First-principles data

HSE06 with spin–orbit coupling predicts that valence-band holes in NaCuTe (sodium copper telluride) in #129 has a Seebeck coefficient (1e+18 cm⁻³ doping, 900 K) of 633 μV/K, a Seebeck coefficient (1e+19 cm⁻³ doping, 900 K) of 437 μV/K, a Seebeck coefficient (1e+20 cm⁻³ doping, 900 K) of 256 μV/K and a Seebeck coefficient (1e+21 cm⁻³ doping, 900 K) of 115 μV/K.